the reaction cyclo[CCCH2CH2CCHCH2CH2]* → cyclo[CCCH2CH2CHCCH2CH]* + H* on Ir(211) was studied in RPBE//rev-vdW-DF2 (remark: not checked against measurements), where its ΔrE for separately adsorbed species equals -0.15 eV.
Within r2SCAN + a Boltzmann size-effect model, D022 Ni3V ((001)-oriented single crystal, current in the (001) plane at 90° to [100], completely diffuse boundary scattering at the surfaces) (remark: not checked against measurements; its bulk resistivity comes from a calculation that missed its lab check) is found to have a ρ_film (5 nm, 295 K) of 25.7 μΩ cm, a ρ_film (10 nm, 295 K) of 20.1 μΩ cm and a ρ_film (20 nm, 295 K) of 16.9 μΩ cm.